DFT results

aqueous equilibrium [Sb(OH)3] + H3PO4 + H2O ⇌ [Sb(H2PO4)(OH)2(H2O)2], ligand, in any protonation state: phosphate by PBE0-D3(BJ)/SMD//B3LYP-D4 with 12 explicit outer waters (remark: not checked against measurements, and ωB97M-V/SMD's mean absolute error on binding constants is 1.8 log units) → decadic logarithm of K$_{eq}$ at 25 °C -2.9
ligand exchange between [GeF$_{5}$(OH)]²⁻ and HF in water (yielding [GeF$_{6}$]²⁻ + H$_{2}$O) by PBE0-D3(BJ)/SMD//B3LYP-D4 with 12 explicit outer waters (remark: not checked against measurements, and ωB97M-V/SMD's mean absolute error on binding constants is 1.8 log units) → decadic logarithm of K$_{eq}$ at 25 °C 4.1
reaction [MoO$_{2}$F$_{3}$(H$_{2}$O)]⁻ + HF ⇌ [MoOF$_{4}$(OH)]⁻ + H$_{2}$O in aqueous solution by ωB97M-V/C-PCM//B3LYP-D4 with no outer waters (remark: not checked against measurements, and ωB97M-V/SMD's mean absolute error on binding constants is 8.1 log units) → decadic logarithm of K$_{eq}$ at 25 °C -3.7
substitution equilibrium [TiO(OH)$_{4}$]²⁻ + C$_{2}$H$_{4}$O$_{3}$ ⇄ [TiO(C$_{2}$H$_{2}$O$_{3}$)(OH)$_{2}$]²⁻ + 2 H$_{2}$O in aqueous medium, ligand, in any protonation state: glycolate by LC-ωPBE-D3(BJ)/SMD//B3LYP-D4 with no outer waters (remark: not checked against measurements, and ωB97M-V/SMD's mean absolute error on binding constants is 8.1 log units) → decadic logarithm of K$_{eq}$ at 25 °C 16.6
ligand exchange [TaO(OH)$_{3}$(H$_{2}$O)$_{2}$] + C$_{3}$H$_{4}$O$_{4}$ → [Ta(C$_{3}$H$_{2}$O$_{4}$)(OH)$_{3}$(H$_{2}$O)] + 2 H$_{2}$O in water, ligand, in any protonation state: malonate by ωB97M-V/C-PCM//B3LYP-D4 with no outer waters (remark: not checked against measurements, and ωB97M-V/SMD's mean absolute error on binding constants is 8.1 log units) → decadic logarithm of K$_{eq}$ at 25 °C 9.4
substitution equilibrium [Ge(OH)$_{6}$]²⁻ + C$_{2}$H$_{2}$O$_{4}$ ⇄ [Ge(C$_{2}$O$_{4}$)(OH)$_{4}$]²⁻ + 2 H$_{2}$O in aqueous medium, ligand, in any protonation state: oxalate by ωB97M-V/SMD//B3LYP-D4 with 12 explicit outer waters plus a DLPNO-CCSD(T) correction found without them (remark: not checked against measurements, and ωB97M-V/SMD's mean absolute error on binding constants is 1.8 log units) → decadic logarithm of K$_{eq}$ at 25 °C 17.5
[Si(OH)$_{4}$](aq) + C$_{6}$H$_{8}$O$_{7}$(aq) = [Si(C$_{6}$H$_{6}$O$_{7}$)(OH)$_{2}$(H$_{2}$O)](aq) + H$_{2}$O, ligand, in any protonation state: citrate by r2SCAN-D4/SMD//B3LYP-D4 with no outer waters (remark: not checked against measurements, and ωB97M-V/SMD's mean absolute error on binding constants is 8.1 log units) → decadic logarithm of K$_{eq}$ at 25 °C -3.4
ligand exchange [MoO$_{2}$(OH)$_{2}$(H$_{2}$O)] + C$_{6}$H$_{8}$O$_{7}$ → [MoO$_{2}$(C$_{6}$H$_{7}$O$_{7}$)(OH)] + 2 H$_{2}$O in water, ligand, in any protonation state: citrate by ωB97M-V/SMD//B3LYP-D4 with no outer waters (remark: not checked against measurements, and ωB97M-V/SMD's mean absolute error on binding constants is 8.1 log units) → decadic logarithm of K$_{eq}$ at 25 °C 4.4, standard reaction free energy ΔG° at 25 °C -25.0 kJ/mol
[Si(OH)$_{4}$](aq) + C$_{6}$H$_{6}$O$_{3}$(aq) = [Si(C$_{6}$H$_{5}$O$_{3}$)(OH)$_{3}$](aq) + H$_{2}$O, ligand, in any protonation state: maltolate by ωB97M-V/C-PCM//B3LYP-D4 with no outer waters (remark: not checked against measurements, and ωB97M-V/SMD's mean absolute error on binding constants is 8.1 log units) → decadic logarithm of K$_{eq}$ at 25 °C -1.9
[MoO$_{2}$(OH)$_{2}$(H$_{2}$O)](aq) + C$_{6}$H$_{5}$NO$_{2}$(aq) = [MoO$_{2}$(C$_{6}$H$_{4}$NO$_{2}$)(OH)(H$_{2}$O)](aq) + H$_{2}$O, ligand, in any protonation state: picolinate by PBE0-D3(BJ)/SMD//B3LYP-D4 with 12 explicit outer waters (remark: not checked against measurements, and ωB97M-V/SMD's mean absolute error on binding constants is 1.8 log units; a structure keeps a stray imaginary mode) → decadic logarithm of K$_{eq}$ at 25 °C 5.5
displacement of 2 H$_{2}$O from [Hf(OH)$_{2}$(H$_{2}$O)$_{6}$]²⁺(aq) by C$_{4}$H$_{6}$O$_{6}$(aq) to form [Hf(C$_{4}$H$_{4}$O$_{6}$)(H$_{2}$O)$_{6}$]²⁺(aq), ligand, in any protonation state: L-tartrate by ωB97M-V/SMD//B3LYP-D4 with 12 explicit outer waters (remark: not checked against measurements, and ωB97M-V/SMD's mean absolute error on binding constants is 1.8 log units) → decadic logarithm of K$_{eq}$ at 25 °C 8.7, standard reaction free energy ΔG° at 25 °C -49.4 kJ/mol
aqueous equilibrium [TeCl3(OH)(H2O)] + Cl⁻ + H⁺ ⇌ [TeCl4(H2O)2] by ωB97M-V/SMD//B3LYP-D4 with 12 explicit outer waters plus a DLPNO-CCSD(T) correction found without them (remark: not checked against measurements, and ωB97M-V/SMD's mean absolute error on binding constants is 1.8 log units) → decadic logarithm of K$_{eq}$ at 25 °C -8.7
[MoO$_{2}$(OH)$_{2}$(H$_{2}$O)](aq) + H$_{2}$O$_{2}$(aq) = [MoO$_{2}$(O$_{2}$)(H$_{2}$O)$_{2}$](aq) + H$_{2}$O, ligand, in any protonation state: peroxide by ωB97M-V/SMD//B3LYP-D4 with 12 explicit outer waters (remark: not checked against measurements, and ωB97M-V/SMD's mean absolute error on binding constants is 1.8 log units) → decadic logarithm of K$_{eq}$ at 25 °C 6.1, standard reaction free energy ΔG° at 25 °C -34.7 kJ/mol
addition of H⁺ and Cl⁻ to neutral [Pt(OH)$_{4}$(H$_{2}$O)$_{2}$] in water to form [PtCl(OH)$_{3}$(H$_{2}$O)$_{2}$] with elimination of H$_{2}$O by ωB97M-V/SMD//B3LYP-D4 with 12 explicit outer waters plus a DLPNO-CCSD(T) correction found without them (remark: not checked against measurements, and ωB97M-V/SMD's mean absolute error on binding constants is 1.8 log units) → decadic logarithm of K$_{eq}$ at 25 °C 8.4
the aqueous equilibrium [Hf(OH)6]²⁻ + C6H6O2 ⇌ [Hf(C6H4O2)(OH)4]²⁻ + 2 H2O, ligand, in any protonation state: catecholate by ωB97M-V/SMD//B3LYP-D4 with no outer waters (remark: not checked against measurements, and ωB97M-V/SMD's mean absolute error on binding constants is 8.1 log units) → decadic logarithm of K$_{eq}$ at 25 °C 11.4, standard reaction free energy ΔG° at 25 °C -65.1 kJ/mol
ligand exchange [Sn(OH)$_{4}$(H$_{2}$O)$_{2}$] + C$_{5}$H$_{8}$O$_{2}$ → [Sn(C$_{5}$H$_{7}$O$_{2}$)(OH)$_{3}$(H$_{2}$O)] + 2 H$_{2}$O in water, ligand, in any protonation state: acetylacetonate by ωB97M-V/C-PCM//B3LYP-D4 with no outer waters (remark: not checked against measurements, and ωB97M-V/SMD's mean absolute error on binding constants is 8.1 log units) → decadic logarithm of K$_{eq}$ at 25 °C 5.7